First-principles data

* hexagonal ReTc2N (rhenium technetium nitride) [No. 187]: r²SCAN lightness in the CIE L*a*b* color space 79, redness (a*) 1, color parameter b* 0.00, CIELAB chroma C* 1
* monoclinic MgAu2In intermetallic [No. 6]: r²SCAN lightness in the CIE L*a*b* color space 89, redness (a*) -2, color parameter b* 0.00, CIELAB chroma C* 2
* rhombohedral Zn6P5 (zinc phosphide) [No. 167]: r²SCAN lightness in the CIE L*a*b* color space 67, redness (a*) -4, color parameter b* -10, CIELAB chroma C* 10
* tetragonal Zr2Ag intermetallic [No. 139]: r²SCAN lightness in the CIE L*a*b* color space 80, redness (a*) 1, color parameter b* -4, CIELAB chroma C* 4
* tetragonal MoPt14Zn intermetallic [No. 123]: r²SCAN lightness in the CIE L*a*b* color space 89, redness (a*) 0.00, color parameter b* 2, CIELAB chroma C* 2
* Mg14ZrGa [Amm2]: r²SCAN lightness in the CIE L*a*b* color space 91, redness (a*) 1, color parameter b* 0.00, CIELAB chroma C* 1
* trigonal BaLaAg2Sb2 (barium lanthanum silver antimonide) [No. 164]: r2SCAN+rVV10 lightness in the CIE L*a*b* color space 75, redness (a*) -1, color parameter b* 9, CIELAB chroma C* 9
* tetragonal AgGa8Al5 intermetallic [No. 82]: r²SCAN lightness in the CIE L*a*b* color space 91, redness (a*) 0.00, color parameter b* -1, CIELAB chroma C* 1
* tetragonal MnNi2Cu intermetallic [No. 123]: r²SCAN lightness in the CIE L*a*b* color space 77, redness (a*) 3, color parameter b* 1, CIELAB chroma C* 3
* orthorhombic Pr2Ni2Sn intermetallic [No. 71]: r²SCAN lightness in the CIE L*a*b* color space 79, redness (a*) -2, color parameter b* 6, CIELAB chroma C* 7
* hexagonal Mg3Ru2ZnSn3 intermetallic [No. 189]: r²SCAN lightness in the CIE L*a*b* color space 75, redness (a*) 1, color parameter b* -1, CIELAB chroma C* 2
* orthorhombic BaCa2Ga2Ge2 (barium calcium gallium germanide) [No. 71]: r²SCAN lightness in the CIE L*a*b* color space 71, redness (a*) -1, color parameter b* -3, CIELAB chroma C* 3
* Hf3Ti2Ge3 [P63/mcm]: r²SCAN lightness in the CIE L*a*b* color space 78, redness (a*) -2, color parameter b* 1, CIELAB chroma C* 2
* Hf5AgSn3 [P63/mcm]: r²SCAN lightness in the CIE L*a*b* color space 75, redness (a*) 1, color parameter b* 3, CIELAB chroma C* 3
* rhombohedral BaSr2Pd9 intermetallic [No. 166]: r²SCAN lightness in the CIE L*a*b* color space 79, redness (a*) -3, color parameter b* 5, CIELAB chroma C* 6
* Ni5As4 [C2/m]: r²SCAN lightness in the CIE L*a*b* color space 80, redness (a*) 1, color parameter b* 7, CIELAB chroma C* 7
* tetragonal TiCuSi2 (titanium copper silicide) [No. 139]: r²SCAN lightness in the CIE L*a*b* color space 79, redness (a*) 1, color parameter b* 3, CIELAB chroma C* 3
* orthorhombic CeYbSe3 (cerium ytterbium selenide) [No. 63]: r2SCAN+rVV10 lightness in the CIE L*a*b* color space 58, redness (a*) 0.00, color parameter b* 2, CIELAB chroma C* 2
* Mg5Pt6Sb [Immm]: r²SCAN lightness in the CIE L*a*b* color space 79, redness (a*) 1, color parameter b* 2, CIELAB chroma C* 3
* cubic BaIrGa3 intermetallic [No. 221]: r²SCAN lightness in the CIE L*a*b* color space 72, redness (a*) 3, color parameter b* -4, CIELAB chroma C* 5
* orthorhombic Ca8Pd2Au3 intermetallic [No. 65]: r²SCAN lightness in the CIE L*a*b* color space 85, redness (a*) 0.00, color parameter b* 10, CIELAB chroma C* 10
* hexagonal Y3Pt2AgIn3 intermetallic [No. 189]: r²SCAN lightness in the CIE L*a*b* color space 78, redness (a*) -1, color parameter b* 6, CIELAB chroma C* 6
* rhombohedral In2Sn intermetallic [No. 166]: r²SCAN lightness in the CIE L*a*b* color space 94, redness (a*) -1, color parameter b* -1, CIELAB chroma C* 1
* orthorhombic TaNi2Rh intermetallic [No. 38]: r²SCAN lightness in the CIE L*a*b* color space 82, redness (a*) -1, color parameter b* 1, CIELAB chroma C* 1
* monoclinic Pd3Bi4 intermetallic [No. 12]: r²SCAN lightness in the CIE L*a*b* color space 86, redness (a*) -2, color parameter b* 7, CIELAB chroma C* 7
* hexagonal Zr3IrCu2Al3 intermetallic [No. 189]: r²SCAN lightness in the CIE L*a*b* color space 77, redness (a*) 1, color parameter b* 5, CIELAB chroma C* 5
* monoclinic PdAu intermetallic [No. 12]: r²SCAN lightness in the CIE L*a*b* color space 81, redness (a*) 1, color parameter b* 5, CIELAB chroma C* 5
* tau-Ni20AlB14: r²SCAN lightness in the CIE L*a*b* color space 77, redness (a*) -2, color parameter b* 8, CIELAB chroma C* 8
* tetragonal Y2HfIr4Si3 (yttrium hafnium iridium silicide) [No. 115]: r²SCAN lightness in the CIE L*a*b* color space 72, redness (a*) 1, color parameter b* 0.00, CIELAB chroma C* 1
* hexagonal BaPd2Al9 intermetallic [No. 191]: r²SCAN lightness in the CIE L*a*b* color space 85, redness (a*) 0.00, color parameter b* -1, CIELAB chroma C* 1
* Ca5MgZn2 [I4/mcm]: r²SCAN lightness in the CIE L*a*b* color space 91, redness (a*) 0.00, color parameter b* 1, CIELAB chroma C* 1
* monoclinic Pd7Bi2Se2 (palladium bismuth selenide) [No. 12]: r²SCAN lightness in the CIE L*a*b* color space 78, redness (a*) 0.00, color parameter b* 2, CIELAB chroma C* 2